First-principles data

With DFT-LDA, we obtain for Au substituting for Ag (site 3 of 7) in Ag7Al3 (Pm) (1 in 28) (remark: doubtful) a density of states within about 0.4 eV of the Fermi level of 0.252 states/eV per atom.

With DFT (r2SCAN), we obtain for Cs substituting for Rb (Cs(Rb)) in Rb2VF4 (No. 139) (1-in-8 replacement) a substitution energy of 0.09 eV.

Calculations on the (110) surface of SrTcO3 (C2/m) (10.4 Å film) with DFT (r2SCAN) yield a mean distance to the nearest neighbour of 1.976 Å, a distance between the film's outermost nuclei of 9.193 Å and a shortest distance between two atoms of 1.776 Å.

With DFT (r2SCAN), we obtain for a (100)-oriented Au5BiS4 surface (No. 2) (8.1 Å slab) a mean distance to the nearest neighbour of 2.331 Å, a distance between the film's outermost nuclei of 9.002 Å and a shortest distance between two atoms of 2.282 Å.

Calculations on a (0001)-oriented VAu3 surface (No. 194) (4.6 Å slab) with MS-PBEl (remark: not the ground state) yield a calculated band gap of 0.00 eV.

With MS-PBEl, we obtain for a (101) film of Y4ZnAl (about 10 Å thick, with Lu for the outermost Y) a work function of 2.97 eV.

With BLYP, we obtain for Zr substituting for V in Ta2VMoC2 (P3m1) (1 in 4) (remark: doubtful: it includes the strain energy of another functional's geometry) a substitution energy of -0.03 eV.

With HSE12, we obtain for Cd substituting for Zn (Cd(Zn)) in Ca3Pt7Zn2 (No. 12) (1-in-6 replacement) a density of states within about 0.4 eV of the Fermi level of 0.352 states/eV per atom.

With DFT (r2SCAN), we obtain for Cd substituting for As (Cd(As)) in famatinite-type Cu3AsSe4 (1-in-4 replacement) a density of states within about 0.4 eV of the Fermi level of 0.468 states/eV per atom.

Calculations on a neutral Mn-on-S antisite defect (Mn(S)) in Zr6MnS2 (No. 157) (cell size N_atoms = 27) with PBEsol+DMFT yield a largest lasting moment of a d shell in the paramagnet of 2.655 μB and a largest instantaneous moment of a d shell of 3.058 μB.

Calculations on Cd substituting for Hf (Cd(Hf)) in AlB2-type hafnium diboride (1-in-8 replacement) with DFT-LDA yield a density of states within about 0.4 eV of the Fermi level of 0.128 states/eV per atom.

Calculations on CsFeGaF6 (No. 149) with hybrid DFT (HSE06) (remark: doubtful) yield a calculated widest gap near the Fermi level of 3.624 eV.

Calculations on a (11-20)-oriented AuSn2Bi surface (No. 160) (4.3 Å slab) with DFT (PBEsol) (remark: doubtful) yield a density of states within about 0.2 eV of the Fermi level of 0.544 states/eV per atom.

With DFT-LDA, we obtain for Zn substituting for Au (Zn(Au)) in Sc3CoAu2 (No. 123) (doped with 25% zinc) a density of states within about 0.4 eV of the Fermi level of 0.790 states/eV per atom and a largest spin moment on one atom of 0.000 μB.

With vdW-DF2, we obtain for S substituting for C (S(C)) (site 1 of 4) in Hf5ZrC4N2 (No. 156) (1-in-16 replacement) a density of states within about 0.4 eV of the Fermi level of 0.203 states/eV per atom.

With r²SCAN+D3(BJ), we obtain for a nanosheet of Sn2TeS6 (No. 162) (1 ML) an ionization energy of 6.33 eV.

With rVV10, we obtain for a sheet of MnSn2O2Cl2 (C2/m) (1 layer) (remark: not the ground state) a net magnetic moment of 0.71 μB/atom.

With MACE-MPA-0 (machine-learned potential), we obtain for Ni5Cu4 (No. 139) a bulk modulus of 162 GPa.

With DFT (PBEsol), we obtain for Cd substituting for In (Cd(In)) (next to 3 P and 1 Sb) in In2Al4P3Sb3 (No. 156) (1-in-8 replacement) (remark: doubtful: the moment doesn't fit the electron count, so bands are partly filled on this k-mesh) a net spin moment of the cell of 0.555 μB and a largest spin moment on one atom of 0.066 μB.

With r²SCAN+SOC, we obtain for Sn substituting for Mg in Mg2WRh3 (P4/mmm) (1 in 8) a density of states within about 0.4 eV of the Fermi level of 0.531 states/eV per atom.

With MS-B86bl, we obtain for a (110)-oriented Sc4HfRu surface (No. 123) (4.5 Å slab) a work function of 3.22 eV.

With DFT (r2SCAN), we obtain for Pd substituting for Ni (Pd(Ni)) in infinite-layer LaNiO2 (1-in-8 replacement) a lattice constant a of 3.981 Å, a lattice constant c of 3.354 Å, a mean distance from the doped site to its 4 nearest neighbours of 2.076 Å and a change in volume per atom of 1.149 %.

Calculations on a (010)-oriented Pb3SeTe2 surface (No. 15) (6.7 Å slab) with hybrid DFT (HSE06) yield an electron affinity of 4.29 eV.

With hybrid DFT (HSE06), we obtain for a (11-20)-oriented Rb2LiIrH6 surface (No. 164) (8.9 Å slab) an ionization energy of 4.97 eV.